1. electron-attachment-induced cleavage of vapor-phase GeF2Br into neutral GeFBr and the atomic fluorine anion: r²SCAN-D4//ωB97X-D3(BJ) (remark: not checked against measurements) thermodynamic threshold (T = 0 K) 0.01 eV
2. Zr(OH)2 + Cl⁺ + 2e⁻ channel in the electron ionization of gas-phase ZrCl(OH)2: B2GP-PLYP-D3(BJ)//ωB97X-D3(BJ) (remark: not checked against measurements; a ground state's spin is unsure) thermodynamic threshold (T = 0 K) 18.38 eV
3. the gas-phase dissociative ionization e⁻ + SnCl4(SMe2) → SnCl4 + Me2S⁺ + 2 e⁻: r²SCAN-D4//ωB97X-D3(BJ) (remark: not checked against measurements) thermodynamic threshold (T = 0 K) 8.94 eV
4. gas-phase dissociative ionization e⁻ + CuCl(NCMe) → Cu(NCMe) + Cl⁺ + 2 e⁻, NCMe: acetonitrile: ωB97M-V//ωB97X-D3(BJ) (remark: not checked against measurements) thermodynamic threshold (T = 0 K) 18.10 eV
5. the gas-phase ion-pair formation e⁻ + Ir(dmae) → Ir⁻ + dmae⁺ (rearranged) + e⁻, dmae: 2-dimethylaminoethoxo: ωB97M-V//ωB97X-D3(BJ) (remark: not checked against measurements) thermodynamic threshold (T = 0 K) 6.79 eV
6. the gas-phase dissociative ionization e⁻ + BMe2(NHMe) → BMe(NHMe)⁺ + CH3 + 2 e⁻: CCSD(T)//ωB97X-D3(BJ) (remark: not checked against measurements) thermodynamic threshold (T = 0 K) 10.29 eV
7. gas-phase ion-pair formation e⁻ + AlH2(OtBu) → AlH2⁻ + OtBu⁺ (rearranged) + e⁻: B2GP-PLYP-D3(BJ)//ωB97X-D3(BJ) (remark: not checked against measurements) thermodynamic threshold (T = 0 K) 9.95 eV
8. gas-phase dissociative ionization e⁻ + Ru(CO)3(thf) → Ru(CO)3⁺ + THF + 2 e⁻, thf: tetrahydrofuran: PBE0-D3(BJ)//ωB97X-D3(BJ) (remark: not checked against measurements) thermodynamic threshold (T = 0 K) 8.70 eV
9. gas-phase dissociative electron attachment e⁻ + Ga(allyl)2 → Ga(allyl)⁻ (rearranged) + allyl: B2GP-PLYP-D3(BJ)//ωB97X-D3(BJ) (remark: not checked against measurements) thermodynamic threshold (T = 0 K) 0.65 eV
10. ion-pair production in the gas phase (e + CrO2Cl2 → CrOCl2⁺ + O⁻ + e): B2GP-PLYP-D3(BJ)//ωB97X-D3(BJ) (remark: not checked against measurements; the double hybrid and the other functionals disagree; spin-contaminated) thermodynamic threshold (T = 0 K) 15.38 eV
11. gas-phase ion-pair process e⁻ + InH(NH2)2 → InH(NH2)⁺ + NH2⁻ + e⁻: B2GP-PLYP-D3(BJ)//ωB97X-D3(BJ) (remark: not checked against measurements; a structure keeps a stray imaginary mode) thermodynamic threshold (T = 0 K) 9.11 eV
12. gas-phase DI channel e⁻ + SeOCl → 2e⁻ + SeO⁺ + Cl: PBE0-D3(BJ)//ωB97X-D3(BJ) (remark: not checked against measurements) thermodynamic threshold (T = 0 K) 12.52 eV
13. gas-phase dissociative electron attachment e⁻ + SeMe(SiH3) → Se(SiH3)⁻ + CH3: ωB97M-V//ωB97X-D3(BJ) (remark: not checked against measurements) thermodynamic threshold (T = 0 K) 0.02 eV
14. gas-phase dissociative electron attachment e⁻ + ScH(vinyl)2 → ScH(vinyl)⁻ + C2H3: r²SCAN-D4//ωB97X-D3(BJ) (remark: not checked against measurements) thermodynamic threshold (T = 0 K) 2.78 eV
15. process e⁻ + RuI2(CO)4 → RuI2(CO)3⁻ + CO (DEA, gas phase): PBE0-D3(BJ)//ωB97X-D3(BJ) (remark: not checked against measurements) thermodynamic threshold (T = 0 K) -1.59 eV
16. gas-phase DI channel e⁻ + BBr2I → 2e⁻ + BBrI⁺ + Br: B2GP-PLYP-D3(BJ)//ωB97X-D3(BJ) (remark: not checked against measurements) thermodynamic threshold (T = 0 K) 11.03 eV